Calculated properties

When CsInVCl₆ (11-20) [P312] (9.8 Å thin film) is calculated with DFT-HSE06 (remark: not the ground state; doubtful: the result may owe much to the strain of another method's geometry), the total magnetic moment per atom is 0.26 Bohr magnetons per atom.

When TiCrP8 [C2] is calculated with DFT-PBEsol, the total magnetic moment per atom is 0.03 Bohr magnetons per atom.

We ran DFT-HSE06 on Ca₂Mn₃O₈ [C2/m] (remark: not the ground state) and found that its total magnetic moment per atom is 0.69 Bohr magnetons per atom.

We ran PBEsol+SOC on Co₃Al [P-6m2] and found that its total magnetic moment per atom is 0.98 Bohr magnetons per atom.

When the (100) surface of Fe3Pt4Ni2 [C2/m] (3.9 Å film) is calculated with DFT-HSE06 (remark: doubtful: the cells may be in different spin or electronic states, so their differences needn't come from the stated change), the total magnetic moment per atom is 1.59 Bohr magnetons per atom.

We ran DFT-PBEsol on Ir2Co [C2/m] and found that its total magnetic moment per atom is 0.54 Bohr magnetons per atom.

We ran DFT-PBEsol on the (110) surface of Fe2CoNi [Pmmm] (4.0 Å film) and found that its total magnetic moment per atom is 1.95 Bohr magnetons per atom.

We ran PBEsol+SOC on PuPd₂Si₂ (100) [I4/mmm] (6.1 Å thin film) (remark: not the ground state) and found that its total magnetic moment per atom is 1.02 Bohr magnetons per atom.